Simulation summary

According to HSE06+D3(BJ)//r2SCAN+rVV10, a 6-atom Al cluster on hydroxylated monoclinic HfO2(-111), with 2.3 terminal OH and 2.3 bridging OH per nm² (unreacted with the surface) (remark: the same calculation in r2SCAN+rVV10 missed its lab check; rests on an intact structure that is metastable against reacting with the surface; the flat form isn't level) has an E(heaped or upright) − E(flat-lying) of -0.61 eV.
According to RPBE, Pd cluster with 5 atoms on Ag(111) (unreacted with the surface) (remark: the same calculation in r2SCAN+rVV10 missed its lab check; rests on an intact structure that is metastable against reacting with the surface) has an E(heaped or upright) − E(flat-lying) of 0.60 eV.
According to PBEsol, a supported Mn_3 cluster on bare TiC(100) (unreacted with the surface) (remark: the same calculation in r2SCAN+rVV10 missed its lab check) has an E(heaped or upright) − E(flat-lying) of 1.29 eV.
According to PBEsol, Nb_6 on clean distorted-cubic TaN(100) (unreacted with the surface) (remark: the same calculation in r2SCAN+rVV10 missed its lab check; rests on an intact structure that is metastable against reacting with the surface; a soft, vacancy-free slab, unlike the real crystal) has an E(heaped or upright) − E(flat-lying) of 1.41 eV.
According to rev-vdW-DF2, an Re_4 cluster adsorbed on the α-cristobalite SiO2(101) surface at a coverage of 4.9 single silanols/nm² (unreacted with the surface) (remark: the same calculation in r2SCAN+rVV10 missed its lab check; may include a change of the surface itself; rests on an intact structure that is metastable against reacting with the surface; the flat form isn't level) has an E(heaped or upright) − E(flat-lying) of 0.02 eV.
According to r2SCAN+rVV10, Bi2 adsorbed on single-layer 1T-PtSe2 (unreacted with the surface) (remark: this method missed its lab check) has an E(heaped or upright) − E(flat-lying) of 0.25 eV.
According to r2SCAN+rVV10, a 5-atom Sb cluster on 4H-SiC(0001), with one H on each top Si atom (unreacted with the surface) (remark: this method missed its lab check) has an E(heaped or upright) − E(flat-lying) of -0.98 eV.
According to HSE06+D3(BJ)//r2SCAN+rVV10, the clean m-ZrO2(-111) surface with an adsorbed Mo_4 cluster (unreacted with the surface) (remark: the same calculation in r2SCAN+rVV10 missed its lab check; the program warned about an electronic state) has an E(heaped or upright) − E(flat-lying) of 0.34 eV.
At the HSE06+D3(BJ)//r2SCAN+rVV10 level, Re_4 on β-Si3N4(10-10) (4.5 NH2 nm⁻² and 4.5 NH nm⁻²) (unreacted with the surface) (remark: the same calculation in r2SCAN+rVV10 missed its lab check; may include a change of the surface itself; rests on an intact structure that is metastable against reacting with the surface) shows an E(heaped or upright) − E(flat-lying) of -0.78 eV.
According to RPBE, a 5-atom In cluster on bare β-Mo2N(001) (unreacted with the surface) (remark: the same calculation in r2SCAN+rVV10 missed its lab check) has an E(heaped or upright) − E(flat-lying) of 0.22 eV.